Computed values

r2SCAN+rVV10 predicts that the reaction MoCp2H2 → C10H11Mo* + H* (by C-H scission; MoCp2H2 = bis(cyclopentadienyl)dihydridomolybdenum) on bare Pt(111) (1.07 nm² cell) (remark: its electronic state is in doubt) has a transition-state Bader charge of the reacting Pt atom of -0.02 e, a transition-state Bader charge of the reacting C atom of -0.20 e and a transition-state Bader charge of the reacting H atom of 0.12 e.